Computed values

r²SCAN, with a core hole predicts that NdNi2Sb2 [P4/nmm] has a mean Ni 2p3/2 binding energy with a core hole of 852.42 eV and a range of the Ni 2p3/2 binding energies over the sites of 0.44 eV.